First-principles data

We ran r²SCAN + T-matrix and Boltzmann transport on a substitutional Er impurity at the Si site in zinc-blende silicon carbide (neutral charge state, 1 unpaired electron, defect concentration 1 × 10²⁰ cm⁻³) (remark: this method missed its lab check; leaves out scattering by the defect's spin or reorientation) and found that its mean rate of pure mass-difference scattering of phonons by defects at 2 THz is 2.4 ns⁻¹, its mean rate of pure mass-difference scattering of phonons by defects at 3 THz is 26 ns⁻¹, its mean rate of pure mass-difference scattering of phonons by defects at 4 THz is 380 ns⁻¹, its mean rate of pure mass-difference scattering of phonons by defects at 6 THz is 160 ns⁻¹, its mean rate of pure mass-difference scattering of phonons by defects at 8 THz is 68 ns⁻¹ and its mean rate of pure mass-difference scattering of phonons by defects at 12 THz is 62 ns⁻¹.